At the r2SCAN on HSE06 geometries level, the Sc<sub>Mg</sub>-B<sub>Mg</sub> complex in MgO (charge -1, spin 1/2, about Cs symmetry, nucleus: Mg with 6 O at 2.05 to 2.12 Å, 3.31 Å from the atom with the most spin) (remark: the isotropic part lacks core polarization) shows an isotropic ²⁵Mg hyperfine coupling a of -3.95 MHz and an axial ²⁵Mg hyperfine coupling b (A∥ = a + 2b) of -0.31 MHz.